DFT results

r2SCAN+U run on LuMgFeO4 [R3m] finished: formation energy = -2.9 eV per atom
r²SCAN run on Ho₂Ni₃Si₅ [Ibam] finished: formation energy = -0.8 eV per atom
r²SCAN run on NaAgI₂ [R3̄m] finished: formation energy = -0.9 eV per atom
r²SCAN run on CaRhIr [P4122] finished: formation energy = -0.5 eV per atom
r2SCAN+U run on Cu₂NiTiO₄ [Pbcm] finished: formation energy = -1.8 eV per atom
r²SCAN run on Gd₂MnAl₃ [P6₃/mmc] finished: formation energy = -0.5 eV per atom
r2SCANh run on Ag₂PtO₃ [Cm] finished: formation energy = -0.4 eV per atom
r2SCAN+D4 run on TmOBr [R3̄m] finished: formation energy = -3.3 eV per atom
r2SCAN+rVV10 run on Li₂BeSe₂ [Ibam] finished: formation energy = -1.2 eV per atom
r²SCAN run on ZnTcO3 [Pca21] finished: formation energy = -1.6 eV per atom
r²SCAN run on La₆BiO₁₂ [R3̄] finished: formation energy = -3.1 eV per atom
r²SCAN run on Cu₆GeAs [Fm3̄m] finished: formation energy = 0.0 eV per atom
r2SCAN+U run on Fe₂PdF₆ [P4₂/mnm] finished: formation energy = -2.2 eV per atom
r²SCAN run on Y₂Si₇O₂ [R3̄m] finished: formation energy = -1.3 eV per atom
r2SCAN+U run on Mg20CoO21 [P-3m1] finished: formation energy = -3.0 eV per atom
r2SCAN+rVV10 run on BAsSe₃ [C2/m] finished: formation energy = -0.1 eV per atom
r²SCAN run on Y₂Zr₃Pt₆Sb₆ [Cm] finished: formation energy = -1.1 eV per atom
r²SCAN run on MnFeCo₂ [Fm3̄m] finished: formation energy = -0.2 eV per atom
r2SCAN+rVV10 run on RbGaTe2 [C2/c] finished: formation energy = -0.8 eV per atom
r²SCAN run on RbBiMo2O8 [P21/c] finished: formation energy = -2.1 eV per atom
r²SCAN run on Al4TeS8 [F-43m] finished: formation energy = -0.8 eV per atom
r2SCAN+rVV10 run on Hg₂CdSeS₂ [Cmc2₁] finished: formation energy = -0.4 eV per atom
r²SCAN run on CeHf7O16 [P1] finished: formation energy = -3.7 eV per atom
HSE run on CuAlSi2P4 [I-42m] finished: formation energy = -0.4 eV per atom